{"compound": "SnPt2SSe5", "space_group": "P3m1", "system": "-3.6% biaxial strain in the (0001) plane, other dimensions held", "method": "HSE06+D3", "average distance from each atom to its closest neighbor [Å]": 2.504, "shortest center-to-vertex distance in the Se coordination polyhedron [Å]": 2.454, "distance from selenium to the furthest atom in its first coordination sphere [Å]": 2.637}
{"compound": "Ru3Co2Rh3", "space_group": "Pmm2", "system": "strained +4.5% in shear between [010] and [001]", "method": "DFT (r2SCAN)", "average distance from each atom to its closest neighbor [Å]": 2.558, "shortest center-to-vertex distance in the Co coordination polyhedron [Å]": 2.535, "distance from cobalt to the furthest atom in its first coordination sphere [Å]": 2.701}
{"compound": "Zr2Zn3Al3", "space_group": "Pmmm", "system": "biaxially strained by +1.5% in the (100) plane, cell otherwise fixed", "method": "DFT (r2SCAN)", "average distance from each atom to its closest neighbor [Å]": 2.870, "shortest center-to-vertex distance in the Zn coordination polyhedron [Å]": 2.863, "distance from zinc to the furthest atom in its first coordination sphere [Å]": 2.919}
{"compound": "FeTe", "space_group": "Cmcm", "system": "on the lattice of VTe", "method": "DFT (PBEsol)", "average distance from each atom to its closest neighbor [Å]": 2.752, "avg. NN distance at the Fe site (8 neighbors) [Å]": 2.762}
{"compound": "B7As3Sb4", "space_group": "R3", "system": "biaxially strained by -3.6% in the (0001) plane, cell otherwise fixed", "method": "hybrid DFT (HSE06)", "average distance from each atom to its closest neighbor [Å]": 2.077, "shortest center-to-vertex distance in the Sb coordination polyhedron [Å]": 2.165, "distance from antimony to the furthest atom in its first coordination sphere [Å]": 2.234}
{"compound": "TiV5Cr2", "space_group": "I4/mmm", "system": "lattice fixed to that of TiV5W2", "method": "DFT (r2SCAN)", "remark": "doubtful", "average distance from each atom to its closest neighbor [Å]": 2.648, "avg. NN distance at the Cr site (8 neighbors) [Å]": 2.648}
{"compound": "Pt5Cu", "space_group": "P-62m", "system": "+3.6% shear strain between [0001] and [1-100]", "method": "DFT (r2SCAN)", "average distance from each atom to its closest neighbor [Å]": 2.732, "shortest center-to-vertex distance in the Pt coordination polyhedron [Å]": 2.731, "distance from platinum to the furthest atom in its first coordination sphere [Å]": 2.837}
{"compound": "α-Fe2O3", "space_group": "R-3c", "system": "+2.25% shear strain between [11-20] and [0001]", "method": "DFT (r2SCAN)", "average distance from each atom to its closest neighbor [Å]": 1.962, "shortest center-to-vertex distance in the Fe coordination polyhedron [Å]": 1.959, "distance from iron to the furthest atom in its first coordination sphere [Å]": 2.153}
{"compound": "Ag2Ir5", "space_group": "I4/mmm", "system": "on the lattice of Ag2Cu5", "method": "DFT (r2SCAN)", "average distance from each atom to its closest neighbor [Å]": 2.571, "avg. 1NN shell distance (Ir site) [Å]": 2.693}
{"compound": "TiWAl10", "space_group": "P312", "system": "biaxially strained by +1.5% in the (0001) plane, cell otherwise fixed", "method": "DFT (PBEsol)", "average distance from each atom to its closest neighbor [Å]": 2.770, "shortest center-to-vertex distance in the Ti coordination polyhedron [Å]": 2.805, "distance from titanium to the furthest atom in its first coordination sphere [Å]": 2.873}
{"compound": "TiPt4Al3", "space_group": "P4/mmm", "system": "on the lattice of TiRu4Al3", "method": "DFT (r2SCAN)", "average distance from each atom to its closest neighbor [Å]": 2.588, "avg. NN distance at the Pt site (8 neighbors) [Å]": 2.603}
{"compound": "ordered Sr0.5Ca0.5RuO3", "space_group": "P4/mmm", "system": "lattice fixed to that of SrCaSn2O6", "method": "DFT (r2SCAN)", "average distance from each atom to its closest neighbor [Å]": 2.188, "avg. NN distance at the Ru site (6 neighbors) [Å]": 2.023}
{"compound": "TaTiSi", "space_group": "P4/nmm", "system": "on the lattice of ZrTiSi", "method": "DFT (r2SCAN)", "average distance from each atom to its closest neighbor [Å]": 2.704, "avg. NN distance at the Ta site (8 neighbors) [Å]": 2.733}
{"compound": "EuFCl", "space_group": "P4/nmm", "system": "uniaxially strained by +2% along [001], zero transverse strain", "method": "DFT (PBEsol)", "average distance from each atom to its closest neighbor [Å]": 2.662, "shortest center-to-vertex distance in the Cl coordination polyhedron [Å]": 3.023, "distance from chlorine to the furthest atom in its first coordination sphere [Å]": 3.483}
{"compound": "HgZnSeTe", "space_group": "Pmn21", "system": "+1% uniaxial strain along [100], other dimensions held", "method": "DFT (r2SCAN)", "average distance from each atom to its closest neighbor [Å]": 2.574, "shortest center-to-vertex distance in the Hg coordination polyhedron [Å]": 2.693, "distance from mercury to the furthest atom in its first coordination sphere [Å]": 2.821}
{"compound": "36H-SiC", "system": "strained +4.5% in shear between [0001] and [11-20]", "method": "hybrid DFT (HSE06)", "average distance from each atom to its closest neighbor [Å]": 1.869, "shortest center-to-vertex distance in the C coordination polyhedron [Å]": 1.869, "distance from carbon to the furthest atom in its first coordination sphere [Å]": 1.899}
{"compound": "GdNiMg4Ge2", "space_group": "R-3m", "system": "on the lattice of GdNiAl4Ge2", "method": "DFT (PBEsol)", "average distance from each atom to its closest neighbor [Å]": 2.563, "avg. 1NN shell distance (Mg site) [Å]": 2.710}
{"compound": "Hf3Ge2", "space_group": "P4/mbm", "system": "strained +4.5% in shear between [001] and [110]", "method": "DFT (r2SCAN)", "average distance from each atom to its closest neighbor [Å]": 2.693, "shortest center-to-vertex distance in the Ge coordination polyhedron [Å]": 2.633, "distance from germanium to the furthest atom in its first coordination sphere [Å]": 2.905}
{"compound": "FeCoPt2", "space_group": "P4/mmm", "system": "lattice fixed to that of MoCoPt2", "method": "DFT (PBEsol)", "average distance from each atom to its closest neighbor [Å]": 2.674, "avg. NN distance at the Fe site (12 neighbors) [Å]": 2.694}
{"compound": "Ag8Tl", "space_group": "I4/mmm", "method": "DFT (r2SCAN)", "remark": "doubtful: the k-mesh, or the interpolation on it, may be too coarse", "average distance from each atom to its closest neighbor [Å]": 2.879, "a-axis lattice constant [Å]": 8.813, "c lattice constant [Å]": 4.199}
{"compound": "Cr2B3", "space_group": "Cmcm", "system": "strained +3.6% in shear between [100] and [001]", "method": "DFT (r2SCAN)", "average distance from each atom to its closest neighbor [Å]": 1.899, "shortest center-to-vertex distance in the B coordination polyhedron [Å]": 1.700, "distance from boron to the furthest atom in its first coordination sphere [Å]": 1.762}
{"compound": "ordered Sc0.5In0.5N", "space_group": "R-3m", "system": "lattice fixed to that of YScN2", "method": "DFT (r2SCAN)", "average distance from each atom to its closest neighbor [Å]": 2.337, "avg. NN distance at the In site (6 neighbors) [Å]": 2.390}
{"compound": "Cs2HgSe2", "space_group": "C2/m", "system": "biaxially strained by +2.4% in the (001) plane, cell otherwise fixed", "method": "DFT (PBEsol)", "average distance from each atom to its closest neighbor [Å]": 2.953, "shortest center-to-vertex distance in the Hg coordination polyhedron [Å]": 2.438, "distance from mercury to the furthest atom in its first coordination sphere [Å]": 2.438}
{"compound": "Ti2V2C3", "space_group": "R3m", "system": "+2% biaxial strain in the (0001) plane, other dimensions held", "method": "DFT (r2SCAN)", "average distance from each atom to its closest neighbor [Å]": 2.070, "shortest center-to-vertex distance in the Ti coordination polyhedron [Å]": 2.081, "distance from titanium to the furthest atom in its first coordination sphere [Å]": 2.283}
{"compound": "ScCuOSe", "space_group": "R-3m", "system": "on the lattice of ScCuOS", "method": "DFT (r2SCAN)", "average distance from each atom to its closest neighbor [Å]": 2.206, "avg. NN distance at the Se site (4 neighbors) [Å]": 2.381}
{"compound": "LuV2", "space_group": "P6/mmm", "system": "on the lattice of UV2", "method": "DFT (PBEsol)", "average distance from each atom to its closest neighbor [Å]": 2.489, "avg. NN distance at the Lu site (2 neighbors) [Å]": 2.489}
{"compound": "ZrHf2Al4", "space_group": "I4/mmm", "system": "lattice fixed to that of ZrTa2Al4", "method": "DFT (r2SCAN)", "average distance from each atom to its closest neighbor [Å]": 2.665, "avg. NN distance at the Hf site (10 neighbors) [Å]": 2.769}
{"compound": "Mg2GaO4", "space_group": "I4/mmm", "system": "lattice fixed to that of Mg2AlO4", "method": "DFT (r2SCAN)", "average distance from each atom to its closest neighbor [Å]": 1.846, "avg. NN distance at the Ga site (6 neighbors) [Å]": 1.854}
{"compound": "cotunnite (PbCl2)", "space_group": "Pnma", "system": "strained +2.25% in shear between [010] and [100]", "method": "DFT (r2SCAN)", "average distance from each atom to its closest neighbor [Å]": 2.850, "shortest center-to-vertex distance in the Pb coordination polyhedron [Å]": 2.830, "distance from lead to the furthest atom in its first coordination sphere [Å]": 3.134}
{"compound": "pre-perovskite PbTiO3", "space_group": "I4/m", "system": "uniaxially strained by -3.6% along [001], zero transverse strain", "method": "DFT (r2SCAN)", "average distance from each atom to its closest neighbor [Å]": 1.909, "shortest center-to-vertex distance in the Pb coordination polyhedron [Å]": 2.248, "distance from lead to the furthest atom in its first coordination sphere [Å]": 2.552}
{"compound": "NiV2O6", "space_group": "Cmmm", "system": "on the lattice of NiTa2O6", "method": "DFT (r2SCAN)", "average distance from each atom to its closest neighbor [Å]": 1.887, "avg. NN distance at the V site (6 neighbors) [Å]": 1.959}
{"compound": "Hf2TaCo9", "space_group": "R-3m", "system": "biaxially strained by +2.25% in the (0001) plane, cell otherwise fixed", "method": "DFT (r2SCAN)", "average distance from each atom to its closest neighbor [Å]": 2.443, "shortest center-to-vertex distance in the Ta coordination polyhedron [Å]": 2.762, "distance from tantalum to the furthest atom in its first coordination sphere [Å]": 3.175}